Calculated properties

## reaction Ru(C6H6)(tmm)(g) + 4 CH3CH(CH3)OH(g) → Ru(s) + 4 CH3C(CH3)O(g) + 5 C2H4(g), tmm: trimethylenemethane
rev-vdW-DF2 results
remark: this method missed its lab check, putting depositions too far uphill
electronic energy change of the reaction, ΔE: 2.46 eV
ΔG at 200 °C with each gas at 1 bar: -1.64 eV
ΔG at 300 °C with each gas at 1 bar: -2.39 eV
ΔG at 400 °C with each gas at 1 bar: -3.14 eV

## a-InGaZnO (In:Ga:Zn = 10:1:1), O atom (of a hydroxyl; neighbours In at 2.15 Å (which has 5 O), In at 2.17 Å (6 O), In at 2.35 Å (5 O); H at 0.986 Å; 0.99 Å from the defect) at interstitial H (charge -1; as a hydroxyl; nearest metals In at 2.4 Å, In at 2.5 Å, In at 2.6 Å, In at 2.7 Å and In at 2.9 Å)
LAK ΔSCF on r2SCAN geometries results
remark: a learned potential made the glass; the structure isn't a minimum in HSE06; it may ionize in a larger cell; metals trap two of the electrons, and in HSE06 such forms are almost never as stable as charge +1; includes a lasting rearrangement of the glass; without the cell's charged background, about 0.2 eV higher per unit of positive charge
O 1s core-level binding energy shift relative to the O average in the defect-free film: 1.60 eV